First-principles data

## gas-phase dissociative electron attachment e⁻ + AsH2(NMe2) → AsH(NMe2) + H⁻
r²SCAN-D4//ωB97X-D3(BJ) results
remark: not checked against measurements
thermodynamic threshold energy at 0 K: 2.06 eV

## electron ionization of gaseous CoF(CO)$_3$ with neutral loss of CoF(CO)$_2$ to leave CO⁺ and 2 free electrons
ωB97M-V//ωB97X-D3(BJ) results
remark: not checked against measurements; a ground state's spin is unsure
thermodynamic threshold energy at 0 K: 15.00 eV

## TeF$_3$ + F⁻ channel of DEA to gaseous TeF$_4$
r²SCAN-D4//ωB97X-D3(BJ) results
remark: not checked against measurements
thermodynamic threshold energy at 0 K: 1.09 eV

## TaH + O⁻ channel of DEA to gaseous Ta(O)H
B2GP-PLYP-D3(BJ)//ωB97X-D3(BJ) results
remark: not checked against measurements; includes a large, rough spin-orbit shift; a ground state's spin is unsure
thermodynamic threshold energy at 0 K: 6.80 eV

## gas-phase dissociative ionization e⁻ + TiCp(NH2) → TiCp⁺ + NH2 + 2 e⁻
r²SCAN-D4//ωB97X-D3(BJ) results
remark: not checked against measurements
thermodynamic threshold energy at 0 K: 9.70 eV

## gas-phase ion-pair formation e⁻ + HfCl2(NMe2)2 → HfCl2(NMe2)⁺ + NMe2⁻ + e⁻
PBE0-D3(BJ)//ωB97X-D3(BJ) results
remark: not checked against measurements
thermodynamic threshold energy at 0 K: 10.41 eV

## gas-phase ion-pair formation e⁻ + SiMeF2 → SiMeF⁺ + F⁻ + e⁻
B2GP-PLYP-D3(BJ)//ωB97X-D3(BJ) results
remark: not checked against measurements
thermodynamic threshold energy at 0 K: 10.55 eV

## ion-pair process e⁻ + MnI(CO)$_5$ → [MnI(CO)$_4$]⁻ + [CO]⁺ + e⁻ (gas phase)
r²SCAN-D4//ωB97X-D3(BJ) results
remark: not checked against measurements
thermodynamic threshold energy at 0 K: 12.52 eV

## the gas-phase ion-pair formation e⁻ + GeMe(OH)2 → GeMe(OH)⁺ + OH⁻ + e⁻
ωB97M-V//ωB97X-D3(BJ) results
remark: not checked against measurements
thermodynamic threshold energy at 0 K: 9.40 eV

## dissociative ionization of gaseous OsI by electron impact to form Os⁺ + I + 2 e⁻
B2GP-PLYP-D3(BJ)//ωB97X-D3(BJ) results
remark: not checked against measurements
thermodynamic threshold energy at 0 K: 10.81 eV

## gas-phase dissociative electron attachment e⁻ + AlH(SMe) → Al(SMe)⁻ + H
r²SCAN-D4//ωB97X-D3(BJ) results
remark: not checked against measurements
thermodynamic threshold energy at 0 K: 1.48 eV

## the gas-phase dissociative ionization e⁻ + IrMe(CO)4 → Ir(CO)4 + CH3⁺ + 2 e⁻
ωB97M-V//ωB97X-D3(BJ) results
remark: not checked against measurements
thermodynamic threshold energy at 0 K: 12.11 eV